1. Cs2AgCl7 in No. 139, +2.4% [001] uniaxial strain, lateral dimensions fixed: HSE06 computed band gap 1.87 eV
2. SrNiLiGa in No. 160: HSE06 lowest optical phonon at the zone centre (negative if imaginary) 74.13 cm⁻¹
3. AgMgBi in No. 12: r2SCAN mean distance from the Mg site to its 8 nearest neighbours 3.008 Å
4. LaPdAl4Ge2 in No. 166: PBEsol bulk modulus 88 GPa